Simulation summary

Formula  Symmetry  Case  Method  Result
2H-WTe2  -  atomically thin sheet, 2 layers  HSE06@PBE  electron affinity (EA) 3.34 eV
Nb4C2PS  P-6m2  B atom occupying a C lattice site (B_C), under +2.4% of biaxial strain in the (0001) plane, 1 in 8  r²SCAN  density of states within about 0.4 eV of the Fermi energy 0.353 states/eV per atom
cubic Na3Bi  -  Sb atom occupying a Bi lattice site (Sb_Bi), 1 in 8  PBE+D3  ΔE_sub -0.17 eV
NiCu(11-20) surface  P-6m2  6.2 Å film  GGA-PBEsol  density of states within about 0.2 eV of the Fermi energy 1.061 states/eV per atom; electron spin polarization in an energy window around E_F -50.58 %; maximum site-projected spin moment 0.461 Bohr magnetons